Calculations on a Cl atom (in Cl2Hf; bonded to Hf, and to Al of the surface; one of 2 alike) of the adsorbed product of the step HfCl3* → HfCl2* + Cl* (earlier: HfCl4 dissociates at its bond to Cl) on bare α-Al2O3(0001) (coverage 0.73 per nm²) with r²SCAN ΔSCF on r²SCAN+rVV10 geometries (remark: not checked against measurements; the product may have lower forms) yield a Cl 2p3/2 BE shift (reference: Cl attached to Hf in HfCl4 vapor) of -1.00 eV, an initial-state Cl 2p3/2 chemical shift referenced to Hf-bonded Cl in the free HfCl4 molecule of -0.20 eV and a screening term in ΔE_B(Cl 2p3/2) relative to Hf-bound Cl in HfCl4(g) of -0.80 eV.

With HSE06 ΔSCF on r²SCAN+rVV10 geometries, we obtain for a Cl atom (in C3H8ClOSi; bonded to Si; accepting an H bond from O) of the adsorbed product of the step O-Si(nPr)Cl2* + H2O → O-Si(nPr)Cl(OH)* + HCl (earlier: Si(nPr)Cl3 binds at O-H and loses Cl as HCl) on non-crystalline SiO2 carrying 4.1 OH per nm² of surface (coverage 0.69 × 10¹⁴ cm⁻²) (remark: not checked against measurements; one small patch, and a learned potential made the glass; the surface is metastable, as it has a lower form; the product may have lower forms) a core-level Cl 2p3/2 binding-energy shift (relative to Cl bonded to Si in gaseous Si(nPr)Cl3) of -0.58 eV.

With RPBE ΔSCF on r²SCAN+rVV10 geometries, we obtain for a Cl atom (bonded to 3 Mo of the surface) of reacted AlMe2Cl (split into C2H6Al (on Mo) and Cl (on Mo)) on clean Mo(110) (coverage 0.89 × 10¹⁴ cm⁻²) (remark: not checked against measurements; other products may be lower) a core-level Cl 2p3/2 binding-energy shift (relative to Cl bonded to Al in gaseous AlMe2Cl, after adding the adsorbate-free surface's work function) of -1.38 eV.

With PBEsol ΔSCF on r²SCAN+rVV10 geometries, we obtain for a Cl atom (bonded to Zr, and to Ru of the surface; one of 2 alike) of intact adsorbed ZrCl4 on clean Ru(0001) (coverage 0.99 × 10¹⁴ cm⁻²) (remark: not checked against measurements) a Cl 2p3/2 binding energy plus the adsorbate-free surface's work function minus the 2p3/2 binding energy of Cl bonded to Zr in gaseous ZrCl4 of -2.18 eV.

With PBEsol ΔSCF on r²SCAN+rVV10 geometries, we obtain for a Cl atom (in C3H7Cl2Si; bonded to Si, and to Hf of the surface) of reacted Si(nPr)Cl3 (split into C3H7Cl2Si (on Hf and O) and Cl (on Hf)) on hydroxylated monoclinic HfO2(-111) surface (2.3 terminal OH/nm², 2.3 bridging OH/nm²) (coverage 0.76 × 10¹⁴ cm⁻²) (remark: not checked against measurements; other products may be lower) a core-level Cl 2p3/2 binding-energy shift (relative to Cl bonded to Si in gaseous Si(nPr)Cl3) of -1.14 eV.

With RPBE ΔSCF on r²SCAN+rVV10 geometries, we obtain for a Cl atom (bonded to 3 Ir of the surface) of reacted ClF3 (split into Cl (on Ir) and 3 × F (on Ir)) on Ir(111), with a quarter layer of O in fcc hollows (2×2) (coverage 0.98 per nm²) (remark: not checked against measurements; other products may be lower) a ΔBE(Cl 2p3/2) vs. Cl bonded to 3 F in gas-phase ClF3, after adding the work function Φ of the adsorbate-free surface of -8.89 eV.

Calculations on a Cl atom (bonded to Si, and to Si of the surface) of intact adsorbed Si2Cl6 on clean (100) surface of silicon with p(2×2) ordering of buckled dimers (coverage 0.85 × 10¹⁴ cm⁻²) with PBEsol ΔSCF on r²SCAN+rVV10 geometries (remark: not checked against measurements; at best metastable, as a reacted form is lower) yield a Cl 2p3/2 BE shift (reference: Cl attached to Si in Si2Cl6 vapor) of -1.50 eV.